Task: estimate the HSE06 ΔSCF on r2SCAN+rVV10 geometries result for a surface In atom (bonded to 5 O; 1.5 Å below the adsorbate-free surface's top heavy atom) beside the adsorbed product of the step O-H* + GaEt3 → O-GaEt2* + C2H6 on hydroxylated cubic bixbyite In2O3(111) (3.4 bridging OH/nm²) (adsorbed at an areal density of 0.56/nm²) (remark: its lab check passed, but had no case like this; its calibration, in a metal, may not carry over; the product may have lower forms).
Answer: In 3d5/2 binding energy (referenced to the vacuum level of the adsorbate-free surface, calibrated to one measured line) 448.80 eV

Task: estimate the r2SCAN ΔSCF on r2SCAN+rVV10 geometries result for a surface In atom (bonded to 3 P, and to N of the adsorbate; 0.3 Å below the adsorbate-free surface's top heavy atom) beside intact adsorbed SiMe2(NMe2)2 on clean InP(110) surface (adsorbed at an areal density of 0.68/nm²) (remark: its lab check passed, but had no case like this; its calibration, in a metal, may not carry over).
Answer: In 3d5/2 binding energy (referenced to the vacuum level of the adsorbate-free surface, calibrated to one measured line) 449.26 eV